Compound	System	Method	Remark	Quadrupole coupling C_Q of ¹⁷O [MHz]	Field-gradient asymmetry η
a-InGaZnO$_4$ at a low density of 5.53 g/cm³	O atom (bonded to 1 In and 2 Ga at 1.88 to 2.18 Å), defect-free, quenched sample 6	r²SCAN	such values missed their lab check; a learned potential made the glass	3.97	0.69